Computed values

Crystal	System	Theory	Remark	Result
a-InGaZnO₄ (6.9 OH/nm²)	loss peak (mostly the O-H stretch of OH bonded to Ga) in the infrared difference spectrum (after less before, reacting groups only, field normal to the surface, 20 cm-1 line width) of the step O-H* + MoO2Cl2 → O-MoO2Cl* + HCl, 1.2 nm² per periodic cell	r2SCAN+rVV10	such values missed their lab check in r2SCAN+rVV10; one small patch, and a learned potential made the glass; the product may have lower forms	harmonic normal-mode frequency 3814 cm^-1
4H-CSi	Mg replacing Si paired with interstitial C, 4H polytype, charge +1, Cs symmetry, local vibrational mode: the 2nd highest of 8	HSE06 at r2SCAN's lattice	may lie within the host's longitudinal optical band	mode frequency (harmonic) 996 cm^-1